the gas-phase reaction Cu(hfac)(C2H4) → Cu(hfac) + C2H4, hfac: hexafluoroacetylacetonato
functional: PBE0-D3(BJ)
Cu-C bond length to the leaving ligand in the reactant: 1.973 Å
total Wiberg-Mayer bond order to the leaving ligand: 0.81
net Bader charge on the leaving group in the reactant: -0.02 e
De (frozen fragment geometries): 205 kJ mol⁻¹

GaEt3 adsorbed on Si(100)-(2×1), with one H on each dimer atom, not dissociated, surface concentration 0.85E14 cm-2
functional: RPBE-D3//r2SCAN+rVV10
remark: not checked against measurements
energy of adsorption, negative when adsorption is favorable: -0.56 eV

the aqueous equilibrium C2H5NO2 ⇌ C2H4NO2⁻ + H⁺, ligand, in any protonation state: glycinate
functional: ωB97M-V/C-PCM//B3LYP-D4 with no outer waters and a literature proton hydration energy
remark: the same calculation in ωB97M-V/SMD missed its lab check
−log₁₀ Ka (T = 25 °C): 9.6

rs-Al0.83Sc0.17N doped with 12.5% O (anion-site basis) and containing 4.17% compensating cation vacancies (cation-site basis), 0 GPa, Al38Sc8N42O6 quasirandom supercell, single configuration
functional: LDA
remark: not checked against measurements
a lattice parameter: 4.092 Å

wz-GaN:Ca,Ta with 4.17% Ca and 2.08% Ta as percentages of all cation sites, unstressed, one Ga45Ca2TaN48 SQS, +P to −P along the lowest unconstrained path located, 48 f.u. switched
functional: r2SCAN+rVV10
remark: not checked against measurements
ferroelectric switching barrier: 112.7 meV per formula unit

a-InGaZnO4 cooled at a rate of 3 × 10¹² K/s, O atom (bonded to 1 In, 1 Ga and 1 Zn; 2.84 Å from the defect) at interstitial H (charge -1; as H on metal; nearest metals Zn at 1.7 Å, Zn at 1.9 Å, In at 2.2 Å, Ga at 2.7 Å and Ga at 3.1 Å)
functional: r2SCAN
remark: such values missed their lab check; a learned potential made the glass; usually not the lowest form at this charge; includes a lasting rearrangement of the glass
¹⁷O quadrupole coupling C_Q (eQV_zz/h): 4.70 MHz
asymmetry parameter of the nuclear quadrupole interaction: 0.23

freestanding (111)-oriented HfO2 thin film 5 cation layers thick, cut from the ferroelectric orthorhombic Pca2_1 phase, polarization along c, per 45 Å² cell: 1 H2O on each side, 1 H⁺ removed from the positive side and added to the negative side
functional: r2SCAN+rVV10
remark: not checked against measurements
Δd_1,2/d_bulk (cation layers counted from the positive-polarization face): 0.4 %
Δd_2,3/d_bulk (cation layers counted from the positive-polarization face): -0.2 %
Δd_3,4/d_bulk (cation layers counted from the positive-polarization face): 0.0 %
Δd_4,5/d_bulk (cation layers counted from the positive-polarization face): -0.1 %

amorphous indium gallium zinc oxide with an atomic ratio of In:Ga:Zn = 4:2:3, In atom (bonded to 5 O; 2.50 Å from the defect) at an O vacancy holding two H (charge +2; as one H on metal and a hydroxyl; the missing O was bonded to 2 In and 2 Ga; nearest metals Ga at 1.8 Å, Ga at 2.2 Å, In at 2.4 Å, In at 2.5 Å and Zn at 3.5 Å)
functional: LAK on r2SCAN geometries
remark: such values missed their lab check, which had only other elements; a learned potential made the glass
quadrupole coupling constant C_Q of ¹¹⁵In: -112 MHz

amorphous Ga-Zn oxide (Ga:Zn = 2:1), O atom (bonded to 1 Ga and 2 Zn; 3.52 Å from the defect) at an O vacancy holding one H (charge -1; as H on metal; the missing O was bonded to 2 Ga and 2 Zn; nearest metals Ga at 1.1 Å, Ga at 1.7 Å, Zn at 2.5 Å, Ga at 3.2 Å and Zn at 3.4 Å)
functional: r2SCAN
remark: not checked against measurements; a learned potential made the glass; metals trap two of the electrons, and in HSE06 such forms are almost never as stable as charge +1; includes a lasting rearrangement of the glass; without the cell's charged background, about 0.2 eV higher per unit of positive charge; with the core hole its sign may differ
initial-state O 1s core-level binding energy shift relative to the O average in the defect-free film: 0.20 eV
initial-state O 1s core-level binding energy shift relative to the same atom in the defect-free structure: 0.20 eV

reaction Ti(N(CH3)2)2Cl2* + H* → Ti(N(CH3)2)Cl2* + HN(CH3)2* on Al-terminated γ-TiAl(110)
functional: harmonic transition-state theory on rev-vdW-DF2
remark: this method missed its lab check on barriers
200 °C forward rate constant per site at unit coverages, log10(k/s⁻¹): -1.3
300 °C forward rate constant per site at unit coverages, log10(k/s⁻¹): 1.6
400 °C forward rate constant per site at unit coverages, log10(k/s⁻¹): 3.7
log10 of the site-normalized backward rate constant in s⁻¹ at unit coverages, 300 °C: 4.1

Al(C2H5)I(a) → AlI(a) + C2H5(a) at the Al-terminated Al3Ti(110) surface
functional: optB88-vdW//rev-vdW-DF2
remark: the same calculation in rev-vdW-DF2 missed its lab check; the top lies below the separated reactants or products
activation energy from the adsorbed reactant: 0.44 eV

(0001) surface of 4H-SiC with every top-layer Si atom terminated by a single OH, surface C atom (bonded to O and 3 Si; 2.2 Å below the adsorbate-free surface's top heavy atom) beside reacted F2 (split into F (on Si) and HF (with H from the slab, with no bond to the surface)), at a coverage of 1.02/nm²
functional: r2SCAN+rVV10
remark: an idealized termination; other products may be lower
interatomic distance between bonded C and O atoms: 1.47 Å
minimum C–Si bond length: 1.85 Å
d_max(C–Si): 1.95 Å